Q: What does revPBE give for the (10-10) surface of Re2N (space group P63/mmc) (5.0 Å film)?
A: The electron work function is 4.62 eV.

Task: estimate the DFT-LDA result for the (112̄0) face of elemental silver (space group R3̄m) (film thickness 4.3 Å).
Answer: electronic density of states near the Fermi level (within about 0.2 eV) 0.246 states/eV per atom

Task: estimate the DFT-LDA result for S₆ScTa (space group Pm).
Answer: incompressibility 56 GPa

Task: estimate the PBE+D3 result for the (100) face of ordered Ge₀.₅Si₀.₅O₂ (space group Pmn2₁) (film thickness 8.3 Å).
Answer: ionization potential 6.82 eV